Simulation summary

Na4ZnFeO6 (C2, No. 5) by r²SCAN+U => electron density of states mass 15 m_e, effective density of conduction states at 300 K 1.5e+21 per cm³, distance to the next conduction band of its spin 1.01 eV, hole mass 29 m_e, hole density of states mass 20 m_e, effective density of valence states at 300 K 2.3e+21 per cm³
RbMnAs (P4/nmm, No. 129) by r²SCAN+rVV10 => electron density of states mass 0.29 m_e, effective density of conduction states at 300 K 3.9e+18 per cm³, distance to the next conduction band of its spin 0.16 eV, hole mass 0.83 m_e, hole density of states mass 2.8 m_e, effective density of valence states at 300 K 1.2e+20 per cm³
BiIn3Se6 (P21/m, No. 11) by r²SCAN+rVV10 => electron density of states mass 0.55 m_e, effective density of conduction states at 300 K 1e+19 per cm³, distance to the next conduction band 0.30 eV, hole mass 1.6 m_e, hole density of states mass 2.3 m_e, effective density of valence states at 300 K 8.9e+19 per cm³
TbMoO4Br (P-1) by r²SCAN => electron density of states mass 1.6 m_e, effective density of conduction states at 300 K 5e+19 per cm³, distance to the next conduction band 0.24 eV, hole mass 1.2 m_e, hole density of states mass 5.4 m_e, effective density of valence states at 300 K 3.2e+20 per cm³
CuSe6Br2 (P-1) by r²SCAN+rVV10 => electron density of states mass 5.9 m_e, effective density of conduction states at 300 K 3.6e+20 per cm³, distance to the next conduction band of its spin 0.99 eV, hole mass 3.9 m_e, hole density of states mass 8.7 m_e, effective density of valence states at 300 K 6.4e+20 per cm³
pyrargyrite (silver orthothioantimonite) by r²SCAN => electron density of states mass 0.94 m_e, effective density of conduction states at 300 K 2.3e+19 per cm³, distance to the next conduction band 0.45 eV, hole mass 0.53 m_e, hole density of states mass 0.55 m_e, effective density of valence states at 300 K 1e+19 per cm³
Ba2MnIrO6 (Fm-3m, No. 225) by r²SCAN+U => electron density of states mass 5.3 m_e, effective density of conduction states at 300 K 3.1e+20 per cm³, distance to the next conduction band of its spin 0.20 eV, distance to the conduction bottom of the other spin 2.51 eV, hole mass 0.56 m_e, hole density of states mass 4.2 m_e
AgInGeS4 (I-4, No. 82) by r²SCAN+rVV10 => electron density of states mass 0.26 m_e, effective density of conduction states at 300 K 3.4e+18 per cm³, distance to the next conduction band 1.32 eV, hole mass 2.0 m_e, hole density of states mass 4.7 m_e, effective density of valence states at 300 K 2.6e+20 per cm³
SrPtSeO6 (P312) by r²SCAN => electron density of states mass 3.6 m_e, effective density of conduction states at 300 K 1.7e+20 per cm³, distance to the next conduction band 0.57 eV, hole mass 7.4 m_e, hole density of states mass 12 m_e, effective density of valence states at 300 K 1e+21 per cm³
Ba4Mn3ThO12 (R-3m, No. 166) by r²SCAN+U => electron density of states mass 15 m_e, effective density of conduction states at 300 K 1.5e+21 per cm³, distance to the next conduction band of its spin 0.00 eV, hole mass 2.8 m_e, hole density of states mass 2.4 m_e, effective density of valence states at 300 K 9.3e+19 per cm³
Cs2PdBr2Cl2 (Cmmm, No. 65) by r²SCAN+rVV10 => electron density of states mass 2.3 m_e, effective density of conduction states at 300 K 8.8e+19 per cm³, distance to the next conduction band 3.45 eV, hole mass 7.8 m_e, hole density of states mass 5.8 m_e, effective density of valence states at 300 K 3.5e+20 per cm³
tetragonal yttrium oxide chloride (P4/nmm, No. 129) by r²SCAN => electron density of states mass 0.56 m_e, effective density of conduction states at 300 K 1e+19 per cm³, distance to the next conduction band 0.14 eV, hole mass 1.7 m_e, hole density of states mass 4.3 m_e, effective density of valence states at 300 K 2.2e+20 per cm³
CaB2C6 (Fmm2, No. 42) by r²SCAN => electron density of states mass 0.71 m_e, effective density of conduction states at 300 K 1.5e+19 per cm³, distance to the next conduction band 0.33 eV, hole mass 0.26 m_e, hole density of states mass 1.3 m_e, effective density of valence states at 300 K 3.8e+19 per cm³
CsPtS2 (Cmcm, No. 63) by r²SCAN+rVV10 => electron density of states mass 7.9 m_e, effective density of conduction states at 300 K 5.6e+20 per cm³, distance to the next conduction band of its spin 0.00 eV, hole mass 0.97 m_e, hole density of states mass 5.3 m_e, effective density of valence states at 300 K 3.1e+20 per cm³
Sr2CuF7 (C2/c, No. 15) by r²SCAN => electron density of states mass 7.6 m_e, effective density of conduction states at 300 K 5.2e+20 per cm³, distance to the next conduction band 0.01 eV, hole mass 39 m_e, hole density of states mass 24 m_e, effective density of valence states at 300 K 3e+21 per cm³
NaMn2VF8 (Cmmm) by r²SCAN+U => electron density of states mass 28 m_e, effective density of conduction states at 300 K 3.7e+21 per cm³, distance to the next conduction band of its spin 1.24 eV, hole density of states mass 34 m_e, effective density of valence states at 300 K 5e+21 per cm³, distance to the next valence band of its spin 0.00 eV
Cs2MgSe2 (Ibam, No. 72) by r²SCAN+rVV10 => electron density of states mass 0.28 m_e, effective density of conduction states at 300 K 3.6e+18 per cm³, distance to the next conduction band 1.07 eV, hole mass 1.6 m_e, hole density of states mass 1.5 m_e, effective density of valence states at 300 K 4.7e+19 per cm³
KNbO3 (Pm-3m) by r²SCAN => electron density of states mass 2.0 m_e, effective density of conduction states at 300 K 7e+19 per cm³, distance to the next conduction band 0.00 eV, hole mass 2.0 m_e, hole density of states mass 7.6 m_e, effective density of valence states at 300 K 5.2e+20 per cm³
MgMn5Se6 (C2/m, No. 12) by r²SCAN => electron density of states mass 1.0 m_e, effective density of conduction states at 300 K 2.5e+19 per cm³, distance to the next conduction band of its spin 0.01 eV, hole mass 0.49 m_e, hole density of states mass 1.0 m_e, effective density of valence states at 300 K 2.5e+19 per cm³
C20H25NO4 (P1, No. 1) by r²SCAN+rVV10 => electron density of states mass 5.8 m_e, effective density of conduction states at 300 K 3.5e+20 per cm³, distance to the next conduction band 1.10 eV, hole mass 2.1 m_e, hole density of states mass 3.7 m_e, effective density of valence states at 300 K 1.8e+20 per cm³
C2H5Cl (P21/c, No. 14) by r²SCAN+rVV10 => electron density of states mass 3.9 m_e, effective density of conduction states at 300 K 1.9e+20 per cm³, distance to the next conduction band 0.00 eV, hole mass 4.3 m_e, hole density of states mass 7.2 m_e, effective density of valence states at 300 K 4.8e+20 per cm³
BaLa7Mg5Nb3O24 (P1, No. 1) by r²SCAN => electron density of states mass 10 m_e, effective density of conduction states at 300 K 7.9e+20 per cm³, distance to the next conduction band 0.02 eV, hole mass 2.8 m_e, hole density of states mass 5.3 m_e, effective density of valence states at 300 K 3e+20 per cm³
PrBi2O4I (P4/mmm, No. 123) by r²SCAN => electron density of states mass 0.27 m_e, effective density of conduction states at 300 K 3.5e+18 per cm³, distance to the next conduction band 1.63 eV, hole mass 0.87 m_e, hole density of states mass 3.3 m_e, effective density of valence states at 300 K 1.5e+20 per cm³
CsNaGeF6 (Pbcm, No. 57) by r²SCAN => electron density of states mass 0.60 m_e, effective density of conduction states at 300 K 1.2e+19 per cm³, distance to the next conduction band 0.87 eV, hole mass 16 m_e, hole density of states mass 15 m_e, effective density of valence states at 300 K 1.5e+21 per cm³